Computed values

At the r²SCAN+rVV10 level, triclinic C14H11Cl3N4O2 [P-1, no. 2] shows a me* at 16° from [10−1] of 10 m_0, an electron effective mass me* (19° off the b-axis) of 12 m_0 and a me* at 5° from [1−11] of 21 m_0. According to r²SCAN+rVV10, triclinic C16H18N2O3S [P-1, no. 2] has a me* at 6° from [01−1] of 2.8 m_0 and an electron effective mass along a direction 10° from [100] of 8.4 m_0. According to r²SCAN, tetragonal Al1 F1 O3 Sr2 [P4/nmm, no. 129] has an in-plane electron effective mass m*ab of 0.51 m_0 and a conduction-band effective mass along c of 0.82 m_0. According to r²SCAN, orthorhombic Mg1 O3 Se1 [Pnma, no. 62] has a conduction-band effective mass along c of 0.98 m_0, an electron effective mass along a of 1.1 m_0 and an electron effective mass along the b axis of 2.7 m_0.